- C16H8BrClF3NO [P-1]: r2SCAN+rVV10 absolute value of eQV_zz/h at the nitrogen nucleus 3.94 MHz, position of the highest-frequency peak in the nitrogen NQR spectrum 3.04 MHz, Vzz(Br) 78.6 ×10²¹ V/m², Br-site field-gradient asymmetry parameter 0.06, absolute value of eQV_zz/h at the bromine nucleus 587 MHz, position of the highest-frequency peak in the bromine NQR spectrum 294 MHz
- monoclinic Cs2La2CeO6 [#12]: r2SCAN absolute value of eQV_zz/h at the lanthanum nucleus 123 MHz, position of the highest-frequency peak in the lanthanum NQR spectrum 26.3 MHz, Vzz(Ce) 25.4 ×10²¹ V/m², Ce-site field-gradient asymmetry parameter 0.06
- trigonal K3LaSb2O6 [#164]: r2SCAN absolute value of eQV_zz/h at the antimony nucleus 416 MHz, position of the highest-frequency peak in the antimony NQR spectrum 125 MHz, Vzz(O) 7.01 ×10²¹ V/m², O-site field-gradient asymmetry parameter 0.18, absolute value of eQV_zz/h at the oxygen nucleus 4.34 MHz, position of the highest-frequency peak in the oxygen NQR spectrum 1.29 MHz
- orthorhombic Ti2NbSnN [#63]: r2SCAN absolute value of eQV_zz/h at the niobium nucleus 105 MHz, position of the highest-frequency peak in the niobium NQR spectrum 17.3 MHz, Vzz(Sn) 19.8 ×10²¹ V/m², Sn-site field-gradient asymmetry parameter 0.34, Vzz(N) 0.84 ×10²¹ V/m², N-site field-gradient asymmetry parameter 0.66